Within r2SCAN+U shifted to the HSE06 gap, Co3Li2F8 (space group C2/m, #12) is found to have a refractive index n (λ → ∞) of 1.48, an ε∞ of 2.19, a refractive index at 589 nm of 1.49, a long-wavelength Δn of 0.035, a double refraction for 589 nm light of 0.038 and a Vd of 70.